Relaxed structures from a DFT study of the reaction Al-O + H2 → Al-H + H-O of one molecule with one Al-O bond in amorphous Al2SiO5

They can include metastable forms, forms that only their symmetry keeps from distorting, and reference structures, such as a clean host or a free molecule. Many lattices were held, and may come from another functional. Learned potentials proposed many of the starting structures, and made any amorphous part.

A cell of the film after the reaction (28 Al, 2 H, 70 O and 14 Si atoms), relaxed in r2SCAN+rVV10:
114
Lattice="10.8393 -0.0528 -0.0692 -0.0423 11.0346 0.3796 -0.0398 0.3741 11.6081" pbc="T T T"
Al 4.527 9.534 0.396
O 4.156 0.197 0.54
O 2.99 8.772 0.47
Si 4.491 4.183 0.625
O 5.759 5.154 0.651
O 10.244 0.423 0.779
O 7.331 0.65 0.766
O 6.988 7.458 0.753
O 0.273 8.695 0.77
Al 9.799 9.78 0.784
Si 0.484 4.013 1.433
Si 1.72 8.902 1.459
O 10.147 2.922 1.754
O 0.214 5.527 1.753
O 5.46 9.438 1.911
O 1.806 3.316 2.003
Al 6.985 8.603 1.997
O 8.632 9.281 2.037
Si 10.198 1.345 2.054
Si 7.3 1.357 2.172
O 7.08 2.918 2.175
O 4.411 3.887 2.271
O 1.602 10.283 2.273
O 2.029 7.719 2.676
Al 4.55 10.896 2.686
O 8.777 1.064 2.889
O 3.374 1.215 3.001
O 6.107 0.619 3.061
Al 3.116 2.953 3.054
Al 6.037 3.889 3.111
Al 0.612 6.6 3.067
O 0.351 0.969 3.39
O 6.721 5.347 3.608
O 10.261 7.539 3.665
O 7.286 7.944 3.678
Al 9.002 8.642 3.702
Al 1.974 11.1 3.745
O 3.587 9.788 3.787
O 4.807 7.109 3.929
Al 3.329 7.986 3.937
O 1.476 5.589 4.187
Si 6.32 6.717 4.303
O 5.431 2.819 4.398
Al 9.816 0.663 4.538
Al 5.855 0.986 4.847
O 2.974 3.545 4.816
O 9.085 10.014 4.785
H 9.391 2.161 5.021
H 8.135 1.848 5.395
Si 1.884 4.759 5.454
O 2.08 10.867 5.523
O 5.38 10.294 5.555
O 2.955 8.232 5.676
Al 3.611 9.932 5.726
O 7.352 1.34 5.813
Si 4.406 3.13 5.767
O 6.729 6.585 5.9
O 4.516 1.473 5.972
O 5.074 4.545 6.199
O 0.773 4.105 6.406
O 2.771 5.704 6.477
O 10.4 11.094 6.473
Al 9.147 9.752 6.612
O 9.317 7.949 6.711
O 7.44 9.494 6.898
Al 1.17 10.692 7.045
Al 7.537 7.708 7.059
Al 6.496 5.042 7.204
Al 2.189 7.501 7.18
Al 5.742 9.865 7.269
O 3.624 3.036 7.363
Al 3.69 1.073 7.527
O 1.132 8.995 7.535
O 3.902 10.298 7.519
O 7.146 3.475 7.575
O 1.926 0.944 7.706
Al 7.417 1.783 7.654
Al 3.677 4.784 7.732
O 0.671 6.594 7.767
O 6.204 0.314 7.859
O 5.799 8.154 7.919
Al 0.666 4.839 8.001
O 7.713 6.203 8.088
Al 10.503 8.007 8.079
O 8.877 1.126 8.343
O 5.128 5.602 8.401
O 9.683 9.705 8.439
O 3.32 7.447 8.527
Si 4.847 7.193 8.841
O 2.268 4.761 8.913
O 0.266 3.134 8.96
Al 1.248 1.659 9.155
O 9.723 4.928 9.208
O 4.241 1.109 9.325
Si 5.74 0.405 9.419
Si 8.667 6.197 9.419
Si 9.611 10.948 9.438
O 9.61 7.45 9.508
O 0.256 0.389 9.694
O 6.75 1.569 9.838
Si 10.145 3.634 10.1
O 2.279 2.405 10.436
O 5.362 7.281 10.368
Al 2.169 4.211 10.554
O 5.528 10.094 10.618
O 7.715 5.938 10.682
O 9.051 2.765 10.764
Al 8.109 1.323 10.9
O 8.796 10.69 10.891
Al 3.847 1.807 10.962
O 0.466 4.245 11.294
O 4.72 3.189 11.447
Si 6.459 6.678 11.409
O 3.095 5.167 11.635

A cell of the film with the gas or its products, at a minimum along the reaction's path (28 Al, 2 H, 70 O and 14 Si atoms), relaxed in r2SCAN+rVV10:
114
Lattice="11.0831 -0.0884 0.2983 -0.0924 10.9986 0.2826 0.3009 0.2823 11.0026" pbc="T T T"
Si 1.623 8.434 0.714
O 2.986 7.552 0.831
O 4.672 0.024 0.928
O 0.131 1.465 0.951
Si 4.117 6.388 0.996
O 0.328 7.602 1.123
Al 6.763 7.708 1.303
Al 9.55 1.297 1.411
Al 1.714 1.799 1.401
O 8.84 10.662 1.381
O 1.789 9.733 1.642
O 9.494 4.875 1.73
Al 9.868 6.801 1.846
O 5.411 6.856 1.818
O 7.132 3.217 1.879
O 8.409 7.862 1.928
O 3.438 5.287 1.964
O 6.462 9.337 2.098
O 1.814 3.413 2.285
O 4.462 2.764 2.352
Al 8.202 9.531 2.505
Si 5.285 10.426 2.552
Si 3.378 3.863 2.676
Al 8.546 3.851 2.838
O 6.24 0.611 2.931
Al 6.03 2.315 2.922
O 2.054 0.811 2.969
O 9.184 2.11 2.983
Al 2.418 9.926 3.251
H 2.089 5.991 3.352
O 4.134 9.746 3.389
O 9.965 6.643 3.598
Al 0.801 4.047 3.659
O 7.75 5.061 3.846
O 1.267 5.744 3.815
H 1.831 8.073 3.812
O 8.601 10.006 4.096
O 10.076 4.03 4.304
O 3.287 4.076 4.274
Al 0.284 7.274 4.263
O 0.707 2.463 4.392
Si 1.401 0.854 4.54
Al 10.01 2.13 4.574
O 6.566 2.827 4.564
O 10.76 0.353 4.817
Al 9.196 5.592 4.895
O 10.836 8.796 4.924
O 1.979 10.252 5
O 5.324 6.027 5.136
Si 9.817 9.934 5.111
Al 6.633 4.651 5.183
Al 3.973 4.869 5.628
Al 7.084 1.664 5.811
O 4 8.204 5.792
O 6.706 8.312 5.778
O 8.874 1.951 5.926
O 10.428 6.383 5.956
O 1.887 1.262 6.081
Si 5.347 7.413 6.099
O 6.644 10.986 6.061
Al 2.552 9.026 6.181
O 7.951 5.183 6.255
O 5.275 3.951 6.388
Si 7.276 9.621 6.562
O 9.017 9.824 6.601
O 2.716 5.272 6.666
O 1.215 8.065 6.891
Si 1.121 1.239 7.487
O 6.836 2.268 7.469
O 5.405 6.901 7.626
Al 10.681 6.984 7.572
Al 9.091 2.232 7.682
O 2.742 9.832 7.777
O 11.056 2.329 7.884
Si 5.723 3.423 7.895
O 0.468 5.649 7.988
O 0.257 10.786 7.968
Al 8.064 5.194 8.053
Si 2.111 5.498 8.111
O 7.23 9.378 8.141
O 9.267 3.881 8.229
O 8.939 6.672 8.414
Al 1.136 9.158 8.382
Al 9.605 10.137 8.427
O 8.983 0.744 8.577
O 4.323 3.04 8.609
O 6.536 4.575 8.62
O 2.136 1.453 8.707
O 10.51 8.418 8.71
Al 10.999 3.906 8.835
O 1.959 3.997 8.877
O 2.809 6.678 8.902
Al 4.523 7.003 9.123
Al 3.499 9.987 9.337
O 4.457 0.434 9.415
Si 2.937 2.71 9.389
O 4.78 8.772 9.53
Al 6.472 9.26 9.665
Al 9.032 7.852 9.822
O 1.938 9.283 10.089
O 9.094 9.665 10.081
Al 8.624 0.29 10.363
Si 5.54 0.846 10.523
O 6.118 2.334 10.543
O 10.771 4.199 10.514
O 7.289 7.97 10.545
O 6.756 10.837 10.49
O 8.158 4.765 10.624
O 4.851 6.112 10.562
O 8.798 2.027 10.995
O 2.983 2.483 10.967
O 9.835 6.774 10.976
Al 7.481 3.235 11.118
Si 9.642 5.144 11.09

A cell of the film after the reaction (28 Al, 2 H, 70 O and 14 Si atoms), relaxed in r2SCAN+rVV10:
114
Lattice="11.0831 -0.0884 0.2983 -0.0924 10.9986 0.2826 0.3009 0.2823 11.0026" pbc="T T T"
Si 1.627 8.432 0.714
O 2.998 7.561 0.827
O 4.672 0.019 0.926
O 0.132 1.457 0.944
Si 4.122 6.389 0.992
O 0.337 7.59 1.12
Al 6.766 7.708 1.306
Al 9.551 1.3 1.41
Al 1.711 1.801 1.4
O 8.832 10.668 1.385
O 1.781 9.727 1.65
O 9.493 4.871 1.73
O 5.418 6.847 1.817
Al 9.87 6.801 1.845
O 7.132 3.211 1.881
O 8.412 7.866 1.933
O 3.436 5.286 1.952
O 6.459 9.334 2.102
O 1.809 3.416 2.282
O 4.459 2.765 2.356
Al 8.198 9.535 2.508
Si 5.282 10.423 2.553
Si 3.374 3.866 2.671
Al 8.546 3.85 2.84
O 6.233 0.608 2.936
Al 6.027 2.313 2.924
O 2.053 0.815 2.97
O 9.192 2.114 2.983
Al 2.415 9.933 3.254
H 2.093 5.996 3.38
O 4.13 9.745 3.391
O 9.967 6.635 3.594
Al 0.801 4.05 3.66
O 7.747 5.058 3.847
O 1.261 5.746 3.821
H 1.85 8.059 3.847
O 8.587 10.026 4.099
O 10.075 4.032 4.311
O 3.279 4.085 4.268
Al 0.283 7.28 4.259
O 0.71 2.468 4.396
Si 1.401 0.859 4.543
Al 10.012 2.134 4.578
O 6.564 2.822 4.567
O 10.76 0.361 4.82
Al 9.193 5.595 4.894
O 10.84 8.817 4.852
O 1.978 10.257 5.002
O 5.324 6.025 5.134
Si 9.818 9.941 5.096
Al 6.633 4.647 5.185
Al 3.972 4.868 5.626
Al 7.085 1.657 5.812
O 4.006 8.205 5.801
O 6.712 8.306 5.782
O 8.873 1.95 5.927
O 10.412 6.41 5.953
O 1.885 1.264 6.086
Si 5.35 7.41 6.1
O 6.653 10.976 6.077
Al 2.549 9.023 6.176
O 7.95 5.183 6.256
O 5.273 3.948 6.387
Si 7.293 9.61 6.564
O 9.034 9.808 6.591
O 2.717 5.27 6.665
O 1.202 8.073 6.883
Si 1.117 1.238 7.491
O 6.834 2.265 7.468
O 5.412 6.894 7.625
Al 10.675 6.986 7.575
Al 9.086 2.231 7.684
O 2.738 9.83 7.774
O 11.052 2.329 7.886
Si 5.721 3.42 7.894
O 0.467 5.647 7.979
O 0.253 10.786 7.97
Al 8.061 5.194 8.054
Si 2.11 5.498 8.108
O 7.271 9.365 8.146
O 9.263 3.88 8.229
O 8.939 6.669 8.42
Al 1.133 9.161 8.381
Al 9.599 10.132 8.429
O 8.978 0.74 8.575
O 4.321 3.037 8.609
O 6.534 4.571 8.621
O 2.132 1.454 8.711
O 10.509 8.416 8.716
Al 10.994 3.907 8.833
O 1.959 3.999 8.877
O 2.807 6.682 8.895
Al 4.522 7.004 9.117
Al 3.499 9.985 9.332
O 4.456 0.433 9.414
Si 2.935 2.711 9.39
O 4.786 8.774 9.512
Al 6.478 9.258 9.659
Al 9.033 7.853 9.827
O 1.94 9.283 10.089
O 9.104 9.667 10.092
Al 8.625 0.291 10.364
Si 5.539 0.842 10.522
O 6.118 2.33 10.545
O 10.77 4.203 10.511
O 7.291 7.972 10.548
O 6.756 10.835 10.485
O 8.155 4.764 10.626
O 4.852 6.116 10.555
O 8.8 2.029 10.991
O 2.984 2.486 10.968
O 9.831 6.774 10.98
Al 7.48 3.233 11.12
Si 9.639 5.144 11.091

A cell of the film with the gas or its products, at a minimum along the reaction's path (28 Al, 2 H, 70 O and 14 Si atoms), relaxed in r2SCAN+rVV10:
114
Lattice="10.8393 -0.0528 -0.0692 -0.0423 11.0346 0.3796 -0.0398 0.3741 11.6081" pbc="T T T"
Al 4.451 9.651 0.34
O 2.943 8.843 0.547
O 4.167 0.29 0.581
Si 4.481 4.202 0.556
O 5.777 5.147 0.638
O 7.023 7.447 0.671
O 7.379 0.58 0.816
O 0.232 8.748 0.821
Al 9.739 9.81 0.799
O 10.154 0.44 0.895
Si 0.39 4.069 1.392
Si 1.67 8.961 1.522
O 0.134 5.58 1.737
O 10.073 2.968 1.763
O 5.412 9.44 1.839
O 1.723 3.372 1.937
Al 6.922 8.588 1.924
O 6.981 2.933 2.035
O 8.575 9.254 2.026
Si 7.201 1.383 2.143
Si 10.119 1.405 2.144
O 4.356 3.903 2.208
O 1.523 10.317 2.382
O 1.971 7.758 2.722
Al 4.482 10.905 2.685
O 6.047 0.621 3.044
O 8.659 1.213 2.991
O 3.267 1.253 3.015
Al 3.041 2.991 2.953
Al 5.981 3.902 3.019
Al 0.565 6.616 3.065
Al 1.862 0.2 3.42
O 0.174 1.041 3.533
O 6.678 5.33 3.571
O 7.194 7.91 3.615
O 10.196 7.502 3.701
Al 8.911 8.566 3.661
O 3.609 9.799 3.822
O 4.729 7.061 3.939
Al 3.301 8.016 3.946
O 1.412 5.563 4.153
O 5.452 2.827 4.334
Si 6.254 6.689 4.27
Al 9.272 0.59 4.596
O 2.957 3.556 4.716
Al 6.002 0.964 4.84
O 8.926 9.892 4.788
Si 1.849 4.74 5.411
O 7.714 1.173 5.518
Si 4.385 3.112 5.647
O 5.405 10.309 5.59
O 2.064 10.947 5.561
O 2.937 8.274 5.693
Al 3.619 9.971 5.72
O 6.685 6.541 5.865
O 4.723 1.525 6.018
O 5.002 4.491 6.213
O 0.736 4.075 6.364
O 2.735 5.696 6.426
O 10.226 11.151 6.399
Al 9.082 9.67 6.625
O 9.258 7.885 6.718
Al 0.987 10.667 6.919
O 7.407 9.445 6.976
Al 6.477 4.978 7.137
Al 7.462 7.653 7.059
O 3.382 2.988 7.162
Al 2.167 7.475 7.151
Al 7.587 1.725 7.297
O 7.186 3.395 7.314
Al 5.73 9.884 7.322
Al 3.73 1.168 7.474
O 1.057 8.992 7.46
O 3.915 10.376 7.532
Al 3.631 4.717 7.658
O 0.659 6.565 7.737
O 6.307 0.388 7.813
O 1.919 0.657 7.888
O 5.731 8.114 7.87
Al 0.645 4.786 7.976
O 7.67 6.122 8.054
Al 10.467 7.947 8.056
O 8.875 1.11 8.291
O 5.075 5.551 8.354
O 9.684 9.685 8.425
O 3.277 7.451 8.521
Si 4.806 7.143 8.809
H 2.154 10.898 8.805
O 2.251 4.764 8.873
O 0.349 2.98 9.022
O 9.729 4.816 9.075
O 4.346 1.432 9.163
Si 5.763 0.59 9.352
Si 8.661 6.093 9.361
Si 9.538 10.926 9.44
O 9.591 7.356 9.47
Al 1.352 1.497 9.616
O 0.144 0.316 9.784
O 6.749 1.651 9.953
Si 10.18 3.569 10.057
H 2.537 0.426 10.241
O 5.388 7.238 10.311
O 5.352 10.259 10.489
Al 2.133 4.39 10.569
O 7.725 5.851 10.64
O 2.219 2.641 10.672
O 9.096 2.74 10.785
Al 8.102 1.336 10.94
Al 3.742 1.807 10.915
O 8.714 10.683 10.895
O 0.382 4.378 11.26
O 4.673 3.211 11.383
Si 6.483 6.641 11.361
O 3.126 5.313 11.606

A cell of the film after the reaction (28 Al, 2 H, 70 O and 14 Si atoms), relaxed in r2SCAN+rVV10:
114
Lattice="10.8393 -0.0528 -0.0692 -0.0423 11.0346 0.3796 -0.0398 0.3741 11.6081" pbc="T T T"
Al 4.437 9.638 0.335
O 4.138 0.276 0.572
Si 4.485 4.19 0.568
O 5.777 5.142 0.648
O 2.945 8.813 0.58
O 7.022 7.445 0.668
O 7.389 0.564 0.821
O 0.235 8.721 0.827
Al 9.755 9.795 0.811
O 10.171 0.429 0.901
Si 0.4 4.058 1.397
Si 1.666 8.922 1.546
O 0.144 5.57 1.735
O 10.077 2.961 1.767
O 5.413 9.443 1.829
O 1.732 3.36 1.944
Al 6.922 8.589 1.919
O 6.983 2.92 2.032
O 8.578 9.245 2.025
Si 7.201 1.369 2.146
Si 10.118 1.399 2.147
O 4.364 3.891 2.221
O 1.502 10.275 2.408
Al 4.475 10.894 2.68
O 1.966 7.715 2.752
O 6.042 0.611 3.045
O 3.259 1.233 3.017
O 8.66 1.204 2.994
Al 3.049 2.972 2.961
Al 5.995 3.897 3.022
Al 0.549 6.58 3.09
Al 1.846 0.184 3.425
O 0.172 1.043 3.541
O 6.692 5.329 3.567
O 7.188 7.912 3.61
O 10.182 7.482 3.706
Al 8.908 8.557 3.661
O 3.615 9.784 3.82
O 4.729 7.046 3.94
Al 3.309 8.01 3.956
O 1.311 5.473 4.19
O 5.476 2.821 4.341
Si 6.258 6.685 4.267
Al 9.286 0.582 4.603
O 2.972 3.537 4.727
Al 5.994 0.964 4.843
O 8.935 9.889 4.782
Si 1.852 4.689 5.429
O 7.715 1.162 5.518
O 5.375 10.317 5.603
O 2.033 10.912 5.552
Si 4.426 3.138 5.663
O 2.935 8.269 5.701
Al 3.593 9.976 5.721
O 6.696 6.552 5.86
O 4.728 1.541 6.032
O 5.029 4.549 6.16
O 0.808 3.955 6.432
O 2.715 5.69 6.414
O 10.236 11.134 6.412
Al 9.074 9.663 6.618
O 9.253 7.878 6.71
O 7.387 9.441 6.94
Al 1.012 10.671 6.973
Al 6.487 4.985 7.123
Al 7.46 7.657 7.054
H 1.474 1.954 7.171
O 3.462 3.05 7.181
Al 2.151 7.478 7.151
Al 7.581 1.718 7.292
O 7.175 3.389 7.302
Al 5.711 9.886 7.322
Al 3.724 1.179 7.488
O 1.05 8.99 7.491
O 3.847 10.412 7.534
O 1.791 1.118 7.601
Al 3.636 4.768 7.665
O 0.641 6.549 7.711
O 6.303 0.374 7.813
O 5.722 8.127 7.883
Al 0.647 4.78 8.003
O 7.676 6.123 8.051
Al 10.454 7.942 8.056
O 8.871 1.108 8.284
O 5.098 5.555 8.352
O 9.622 9.654 8.418
O 3.275 7.407 8.507
Si 4.808 7.141 8.814
O 2.254 4.771 8.885
O 0.355 2.979 9.029
O 9.727 4.802 9.086
O 4.374 1.46 9.159
Si 5.768 0.584 9.352
Si 8.661 6.083 9.363
Si 9.542 10.914 9.412
O 9.603 7.337 9.477
Al 1.4 1.452 9.555
O 6.768 1.627 9.958
O 0.152 11.304 10.032
H 2.581 0.401 10.091
Si 10.189 3.556 10.068
O 5.375 7.233 10.321
O 5.341 10.256 10.486
Al 2.14 4.362 10.575
O 7.715 5.845 10.636
O 2.225 2.61 10.654
O 9.108 2.725 10.795
Al 8.118 1.32 10.947
Al 3.757 1.803 10.903
O 8.765 10.69 10.896
O 0.394 4.361 11.267
O 4.683 3.199 11.398
Si 6.478 6.635 11.365
O 3.128 5.291 11.614

A cell of the film with the gas or its products, at a minimum along the reaction's path (28 Al, 2 H, 70 O and 14 Si atoms), relaxed in r2SCAN+rVV10:
114
Lattice="11.0831 -0.0884 0.2983 -0.0924 10.9986 0.2826 0.3009 0.2823 11.0026" pbc="T T T"
O 2.886 7.306 0.787
Si 1.651 8.35 0.788
Si 4.166 6.312 0.928
O 0.116 1.447 0.994
O 0.271 7.651 1.169
O 4.63 10.899 1.243
Al 6.759 7.72 1.263
Al 1.644 1.965 1.423
O 8.941 10.606 1.383
Al 9.54 1.261 1.504
O 9.479 4.822 1.728
O 3.779 5.034 1.802
Al 9.864 6.726 1.848
O 5.346 6.987 1.775
O 8.421 7.786 1.839
O 1.972 9.546 1.811
O 7.092 3.265 1.924
O 6.578 9.322 2.123
O 1.771 3.529 2.31
Al 8.335 9.431 2.473
O 4.383 2.601 2.607
Si 5.453 10.438 2.574
Si 3.369 3.821 2.701
O 6.443 0.648 2.827
Al 8.53 3.846 2.873
O 2.087 0.933 2.961
Al 6.042 2.311 2.968
O 9.186 2.119 3.051
Al 2.661 10.23 3.219
O 4.319 9.887 3.528
O 9.821 6.624 3.614
O 7.687 5.049 3.845
Al 0.98 4.226 3.863
O 1.277 5.916 4.025
O 8.821 9.818 4.057
O 3.109 4.136 4.276
Al 0.109 7.119 4.321
O 10.08 4.072 4.398
O 0.097 8.848 4.417
O 0.744 2.518 4.452
Si 1.44 0.914 4.557
Al 10.046 2.226 4.621
O 6.595 2.809 4.596
O 10.855 0.324 4.822
Al 9.088 5.569 4.927
Si 10.062 9.821 5.044
O 2.111 10.304 4.955
O 5.284 6.091 5.068
Al 6.556 4.643 5.171
Al 3.88 5.009 5.547
O 6.769 8.286 5.743
Al 7.12 1.629 5.823
O 4.01 8.258 5.8
O 6.903 10.929 5.919
O 8.912 1.979 6.001
O 10.2 6.514 6.023
O 1.941 1.24 6.114
Si 5.367 7.453 6.058
O 7.864 5.177 6.248
Al 2.579 9.103 6.225
O 5.15 4.031 6.301
Si 7.466 9.562 6.474
O 9.231 9.656 6.534
O 2.703 5.35 6.687
O 1.195 8.154 6.888
O 6.423 2.089 7.345
Si 1.192 1.218 7.529
O 5.449 6.94 7.583
Al 10.636 7.029 7.618
Al 9.342 2.237 7.704
Si 5.597 3.422 7.774
O 2.765 9.855 7.843
O 11.166 2.354 7.897
Al 8.068 5.186 8.024
O 0.489 5.745 8.016
O 0.304 10.781 8.022
O 9.396 3.955 8.109
Si 2.132 5.596 8.13
O 7.414 9.427 8.083
O 8.913 6.681 8.447
Al 9.633 10.095 8.437
O 6.546 4.481 8.491
Al 1.172 9.149 8.45
O 9.099 0.741 8.583
O 4.269 3.147 8.642
O 2.156 1.502 8.767
Al 11.081 3.978 8.826
O 10.549 8.403 8.803
O 1.945 4.086 8.897
O 2.849 6.779 8.899
H 7.55 2.304 8.962
Al 4.584 7.07 9.08
H 8.031 2.828 9.184
Si 2.916 2.792 9.431
Al 3.529 10.002 9.403
O 4.426 0.474 9.494
O 4.865 8.836 9.487
Al 6.575 9.311 9.595
Al 9.048 7.828 9.87
O 9.086 9.654 10.097
O 1.984 9.289 10.178
Al 8.683 0.288 10.395
O 6.791 10.895 10.446
O 10.754 4.131 10.503
O 4.965 6.15 10.474
O 7.295 7.981 10.509
Si 5.541 0.835 10.578
O 8.149 4.694 10.593
O 6.02 2.341 10.728
O 2.942 2.596 11.011
O 9.861 6.699 10.966
O 8.764 1.988 11.126
Si 9.628 5.079 11.085
Al 7.444 3.204 11.189

A cell of the film with the gas or its products, at a minimum along the reaction's path (28 Al, 2 H, 70 O and 14 Si atoms), relaxed in r2SCAN+rVV10:
114
Lattice="11.0831 -0.0884 0.2983 -0.0924 10.9986 0.2826 0.3009 0.2823 11.0026" pbc="T T T"
O 3.01 7.441 0.775
Si 1.683 8.369 0.788
Si 4.18 6.316 0.904
O 0.129 1.372 1.07
O 0.346 7.572 1.137
O 4.578 10.712 1.243
Al 6.789 7.669 1.277
Al 1.652 1.941 1.444
O 8.921 10.545 1.432
Al 9.556 1.186 1.583
O 9.538 4.784 1.72
O 7.141 3.233 1.779
O 3.603 5.106 1.763
Al 9.914 6.714 1.84
O 5.43 6.829 1.768
O 8.453 7.754 1.848
O 1.909 9.552 1.851
O 6.563 9.233 2.206
O 1.718 3.518 2.32
O 4.343 2.656 2.47
Al 8.322 9.38 2.527
Si 5.422 10.36 2.596
Si 3.317 3.851 2.654
O 6.376 0.631 2.773
Al 6.001 2.315 2.758
Al 8.51 3.785 2.792
O 2.112 0.932 2.999
O 9.184 2.1 3.117
Al 2.644 10.218 3.243
O 9.867 6.604 3.599
O 4.297 9.845 3.58
O 7.721 5.009 3.779
Al 0.953 4.209 3.891
O 1.292 5.895 4.094
O 8.788 9.812 4.107
O 3.139 4.116 4.247
O 6.506 2.817 4.443
Al 0.122 7.107 4.352
O 0.743 2.501 4.478
O 10.118 4.074 4.46
O 0.053 8.835 4.45
Si 1.434 0.906 4.582
Al 10.032 2.244 4.734
O 10.84 0.317 4.87
Al 9.107 5.549 4.876
O 2.083 10.27 4.966
Al 6.539 4.621 5.063
O 5.29 6.067 5.052
Si 10.038 9.824 5.087
Al 3.882 4.98 5.526
Al 7.104 1.64 5.621
O 6.758 8.288 5.728
O 3.999 8.21 5.821
O 6.84 10.937 5.9
O 8.816 2.033 6.038
O 10.166 6.506 6.028
Si 5.372 7.435 6.048
O 1.96 1.209 6.126
O 7.827 5.19 6.166
Al 2.576 9.084 6.227
O 5.161 3.981 6.274
Si 7.421 9.579 6.48
O 9.188 9.675 6.574
O 2.748 5.341 6.693
O 1.187 8.14 6.881
O 6.649 2.22 7.271
Si 1.153 1.278 7.519
O 5.494 6.914 7.578
Al 10.669 7.033 7.606
O 11.188 2.419 7.845
Si 5.624 3.448 7.762
O 2.775 9.823 7.842
Al 8.469 2.236 7.89
Al 7.905 5.403 7.895
O 0.481 5.679 7.959
O 0.304 10.803 8.033
Si 2.137 5.572 8.122
O 7.301 9.441 8.074
O 9.191 3.968 8.252
O 8.886 6.74 8.42
Al 9.654 10.153 8.435
O 6.506 4.564 8.477
Al 1.173 9.169 8.453
O 9.027 0.732 8.592
O 4.349 3.043 8.645
O 2.173 1.486 8.748
Al 11.107 3.893 8.768
O 10.577 8.387 8.817
O 2.024 4.079 8.897
O 2.826 6.787 8.875
Al 4.565 7.068 9.056
H 8.823 4.05 9.224
H 7.659 2.564 9.32
Si 2.949 2.754 9.425
Al 3.531 9.995 9.401
O 4.458 0.45 9.5
O 4.857 8.814 9.483
Al 6.56 9.294 9.618
Al 9.077 7.846 9.874
O 9.109 9.655 10.081
O 1.985 9.314 10.186
Al 8.695 0.27 10.419
O 10.815 4.126 10.447
O 4.946 6.135 10.443
O 8.267 4.627 10.516
O 7.318 7.973 10.52
O 6.798 10.848 10.513
Si 5.529 0.758 10.646
O 5.973 2.244 10.958
O 2.933 2.568 11.009
Al 7.513 3.072 10.996
O 9.879 6.685 10.958
Si 9.715 5.061 11.088
O 8.875 1.932 11.165

A cell of the film after the reaction (28 Al, 2 H, 70 O and 14 Si atoms), relaxed in r2SCAN+rVV10:
114
Lattice="11.0831 -0.0884 0.2983 -0.0924 10.9986 0.2826 0.3009 0.2823 11.0026" pbc="T T T"
O 2.961 7.37 0.808
Si 1.673 8.351 0.802
Si 4.178 6.297 0.949
O 0.082 1.454 1.042
O 0.32 7.598 1.183
O 4.635 10.924 1.223
Al 6.767 7.687 1.269
O 8.927 10.595 1.426
Al 9.507 1.26 1.549
Al 1.614 1.964 1.457
O 7.016 3.226 1.746
O 9.437 4.801 1.7
O 3.694 5.062 1.836
Al 9.887 6.717 1.84
O 5.401 6.886 1.8
O 8.43 7.764 1.848
O 1.942 9.562 1.821
O 6.556 9.288 2.122
O 1.724 3.53 2.344
Al 8.313 9.408 2.491
O 4.342 2.605 2.566
Si 5.438 10.424 2.551
Si 3.323 3.815 2.704
Al 8.364 3.822 2.718
O 6.435 0.629 2.812
Al 6.007 2.293 2.869
O 2.062 0.927 2.989
O 9.165 2.217 3.089
Al 2.636 10.234 3.236
O 4.299 9.878 3.504
O 9.852 6.582 3.6
O 7.699 4.993 3.826
Al 1.007 4.226 3.969
O 1.32 5.927 4.092
O 8.794 9.767 4.082
O 3.085 4.089 4.299
Al 0.119 7.106 4.334
O 0.094 8.835 4.402
O 0.722 2.492 4.465
O 6.565 2.784 4.526
Si 1.393 0.899 4.586
Al 10.005 2.301 4.702
O 10.176 4.124 4.696
O 10.82 0.301 4.835
Al 9.072 5.581 4.898
O 2.105 10.302 4.982
O 5.273 6.059 5.063
Si 10.049 9.796 5.053
Al 6.54 4.601 5.153
Al 3.881 4.971 5.553
O 6.764 8.256 5.743
Al 7.1 1.607 5.788
O 4.008 8.228 5.824
O 6.912 10.897 5.918
O 10.165 6.54 6.03
O 8.861 2.013 6.073
Si 5.368 7.42 6.061
O 1.838 1.228 6.165
O 7.814 5.225 6.229
Al 2.575 9.087 6.235
O 5.154 3.99 6.298
Si 7.471 9.529 6.475
O 9.231 9.605 6.543
O 2.713 5.318 6.699
H 9.827 4.356 6.874
O 1.183 8.145 6.892
O 6.419 2.049 7.325
Si 1.09 1.213 7.581
O 5.473 6.894 7.588
Al 10.643 7.041 7.618
Si 5.59 3.359 7.778
O 9.523 4.153 7.787
Al 9.085 2.223 7.887
O 2.756 9.83 7.85
O 11.031 2.325 8.005
Al 7.957 5.273 8.023
O 0.505 5.746 8.014
Si 2.148 5.598 8.135
O 7.42 9.371 8.086
O 0.27 10.749 8.075
O 6.506 4.456 8.493
O 8.887 6.7 8.452
Al 1.163 9.145 8.466
Al 9.607 10.039 8.462
O 9.042 0.629 8.6
O 4.237 3.106 8.621
O 2.094 1.505 8.791
Al 11.157 3.953 8.824
O 10.551 8.377 8.825
O 1.944 4.085 8.912
O 2.866 6.778 8.899
H 8.15 2.81 9.053
Al 4.603 7.038 9.089
Si 2.903 2.762 9.446
Al 3.532 9.958 9.401
O 4.407 0.441 9.476
O 4.875 8.801 9.478
Al 6.584 9.271 9.599
Al 9.046 7.811 9.892
O 9.086 9.602 10.15
O 1.987 9.269 10.188
Al 8.678 0.256 10.409
O 10.669 4.096 10.442
Si 5.548 0.808 10.531
O 8.136 4.778 10.513
O 4.95 6.115 10.491
O 7.286 7.931 10.516
O 6.784 10.834 10.461
O 6.035 2.312 10.581
Al 7.495 3.175 10.914
O 2.911 2.594 11.03
O 9.907 6.7 10.964
O 8.776 1.951 11.142
Si 9.609 5.094 11.054
